cubic Cs2PaI6 (Fm-3m, cubic)
functional: r²SCAN+rVV10
magnitude of the Pa spin magnetic moment with spin-orbit coupling: 0.95 Bohr magnetons

tetragonal Ca5Y (P4/mmm, tetragonal)
functional: r²SCAN
4d orbital population per Y atom (occupied states): 2.2
normalized first moment of the occupied Y 4d projected density of states about EF: -0.62 eV